DFT results

We ran vdW-DF-C09 on the (010) surface of Zr2TiN in Immm (8.1 Å film) and found that its DOS within ~0.2 eV of EF is 0.908 states/eV per atom.
We ran DFT (PBEsol) on the (11-20) surface of Y2TeS in P63/mmc (4.0 Å film) and found that its DOS within ~0.2 eV of EF is 0.793 states/eV per atom.
We ran DFT (PBEsol) on a (001) slab of Pd2Co in C2/m (t_film = 17.8 Å) and found that its DOS within ~0.2 eV of EF is 0.990 states/eV per atom, its spin polarisation near the Fermi level is -70.61 % and its maximum local spin moment is 2.069 μ_B.
When a (11-20) slab of ZnV4C2S in P-6m2 (t_film = 7.5 Å) is calculated with hybrid DFT (HSE06), the DOS within ~0.2 eV of EF is 0.352 states/eV per atom.
We ran HSE12 on the (100) surface of Ti2Ni2CuAl5 in P4/mbm (4.3 Å film) and found that its DOS within ~0.2 eV of EF is 0.430 states/eV per atom.
We ran DFT (LDA) on an ultrathin sheet of H2CoO2 in P-3m1 (N = 3 layers) and found that its DOS within ~0.2 eV of EF is 0.881 states/eV per atom, its spin polarisation near the Fermi level is -99.94 % and its maximum local spin moment is 2.552 μ_B.
We ran LDA+SOC on a (001) thin film of InSe (indium(II) selenide) (around 9 angstroms thick, outermost indium swapped out for gallium) and found that its DOS within ~0.2 eV of EF is 0.415 states/eV per atom.
We ran HSEsol on Rh8V in I4/mmm and found that its DOS within ~0.2 eV of EF is 0.729 states/eV per atom.
When a (100) thin film of NiCo2Ta (around 9 angstroms thick, outermost cobalt swapped out for iridium) is calculated with HISS, the DOS within ~0.2 eV of EF is 0.320 states/eV per atom, the spin polarisation near the Fermi level is -5.22 % and the maximum local spin moment is 2.086 μ_B.
When the (100) surface of Au4Ag7Sb in C2/m (13.0 Å film) is calculated with DFT (PBEsol), the DOS within ~0.2 eV of EF is 0.275 states/eV per atom.
We ran rev-vdW-DF2 on an ultrathin sheet of SnNbSe4 in C2/m (N = 2 layers) and found that its DOS within ~0.2 eV of EF is 0.453 states/eV per atom.
When a sheet of SbSe2 in R-3m (1 layer) is calculated with HSE06+D3(BJ), the DOS within ~0.2 eV of EF is 0.586 states/eV per atom.
We ran DFT (PBEsol) on a (110) slab of ZnYMgCa in P4mm (t_film = 10.1 Å) and found that its DOS within ~0.2 eV of EF is 0.855 states/eV per atom.
When a (001) slab of CoZrGe in Pnma (t_film = 7.1 Å) is calculated with SOGGA, the DOS within ~0.2 eV of EF is 1.090 states/eV per atom.
We ran DFT (r2SCAN) on a (10-11) slab of RuV2 in P-3m1 (t_film = 10.7 Å) and found that its DOS within ~0.2 eV of EF is 0.863 states/eV per atom.
We ran HISS on Zn2Rh2Ba in I4/mmm and found that its DOS within ~0.2 eV of EF is 0.231 states/eV per atom.
When the (101) surface of Fe2Ge in I4/mmm (11.3 Å film) is calculated with DFT (PBEsol), the DOS within ~0.2 eV of EF is 0.743 states/eV per atom, the spin polarisation near the Fermi level is -24.84 % and the maximum local spin moment is 2.433 μ_B.
We ran DFT (r2SCAN) on a (10-10) slab of PdPt2Sr6 in P-31m (t_film = 12.7 Å) (remark: doubtful) and found that its DOS within ~0.2 eV of EF is 0.411 states/eV per atom.
We ran PBEsol+SOC on a (001) slab of Ni2Co in Immm (t_film = 3.7 Å) and found that its DOS within ~0.2 eV of EF is 1.400 states/eV per atom, its maximum local spin moment is 1.682 μ_B and its magnitude of the largest atomic orbital magnetic moment is 0.089 μ_B.
We ran DFT (PBEsol) on a (001) slab of AgAu2 in I4/mmm (t_film = 18.4 Å) and found that its DOS within ~0.2 eV of EF is 0.294 states/eV per atom.
When a (11-20) slab of TiZrAs2 in P6_3mc (t_film = 5.5 Å) is calculated with hybrid DFT (HSE06), the DOS within ~0.2 eV of EF is 0.379 states/eV per atom.
We ran DFT (PBEsol) on the (11-20) surface of BaRhPd2Ga4 in R-3m (6.4 Å film) and found that its DOS within ~0.2 eV of EF is 0.558 states/eV per atom.
We ran LDA+SOC on the (110) surface of Ru2CoCuAl4 in P4mm (4.2 Å film) and found that its DOS within ~0.2 eV of EF is 1.175 states/eV per atom and its maximum local spin moment is 0.030 μ_B.
We ran r²SCAN+SOC on a (010) slab of Ga5Cu2Ba in Immm (t_film = 7.1 Å) and found that its DOS within ~0.2 eV of EF is 0.321 states/eV per atom.